## In3GaSeS3 [Pm]
PBE+D3(BJ) results
average distance between Se and its 3 nearest neighbours: 2.578 angstrom
average distance between S and its 3 nearest neighbours: 2.501 angstrom